First-principles data

Si-site Ru at the (110) twin boundary in NiSi (MnP structure type), Si substitutional site, 3.3 Å off the boundary plane, 1 solute/0.68 nm² by DFT (r2SCAN) (remark: not checked against measurements) → E<sub>seg</sub> vs. substitutional solute in bulk NiSi (E<sub>seg</sub> < 0: segregation favored) -0.42 eV
gas-phase reaction Ru(tmm)(CO)2 + Si(NH2)(OSiH3)3 → RuH(NHSi(OSiH3)3)(tmm)(CO)2, second reactant: a molecular model of an amino group on oxide; surface modeled: silicon oxynitride; tmm: trimethylenemethane by ωB97X-D3(BJ) (remark: a species has a lower, rearranged form; a species is a high-lying triplet, not what would really form) → H···N distance for the cleaved bond in the product 2.82 Å, BO_Mayer(H–N) of the broken bond in the product 0.00, r_Ru–H (new bond, product geometry) 1.59 Å, MBO(Ru–H) for the new bond in the product 0.84, r_Ru–N (new bond, product geometry) 2.00 Å, MBO(Ru–N) for the new bond in the product 0.78